* Cs2AuCl5 in I4mm: r2SCAN+rVV10 distance to the next valence band 0.32 eV